Calculated properties

According to HSE06 hybrid DFT, InAl2B (C2/m) has a computed band gap of 0.0 eV.

At the HSE06 hybrid DFT level, the (110) facet of TiTa2Ru4Al (P4/mmm) (t_film = 4.4 Å) shows a computed band gap of 0.0 eV.

At the DFT-LDA level, BiF3 (P-3c1) shows a computed band gap of 5.0 eV.

At the rev-vdW-DF2 level, NbV3S12 (P1) shows a computed band gap of 0.0 eV.

According to HSE06 hybrid DFT, the (10-10) facet of Sc6RuGe2 (P-62m) (t_film = 6.2 Å) has a computed band gap of 0.0 eV.

According to HSE06 hybrid DFT, BaMgAl2Si (Imm2) has a computed band gap of 0.0 eV.

At the HISS level, the (10-10) surface of MgVN2 (R-3m) (5.8 Å film) shows a computed band gap of 0.0 eV.

According to HISS, WRu2Zn (P4/mmm) has a computed band gap of 0.0 eV.

According to HSE06 hybrid DFT, the (100) surface of Ag3In (I4/mmm) (4.2 Å film) has a computed band gap of 0.0 eV.

According to r2SCAN meta-GGA, the (110) facet of MgScPtAu (F-43m) (t_film = 9.2 Å) has a computed band gap of 0.0 eV.

According to HSE12s, the (110) facet of BaZnIn4 (Cmcm) (t_film = 13.5 Å) has a computed band gap of 0.0 eV.

According to B1WC, Ba2SrNBi (P4/mmm) has a computed band gap of 0.4 eV.

According to HSE06 hybrid DFT, Au5Ag4Ge (P4/mmm) has a computed band gap of 0.0 eV.

At the HSE06 hybrid DFT level, Lu6IrTe2 (P-62m) shows a computed band gap of 0.0 eV.

At the HSE06 hybrid DFT level, the (10-10) facet of Nb3V3Pt2 (R32) (t_film = 6.1 Å) shows a computed band gap of 0.0 eV.

According to DFT (PBEsol), the (110) facet of Rh5Cu (P4/mmm) (t_film = 3.8 Å) has a computed band gap of 0.0 eV.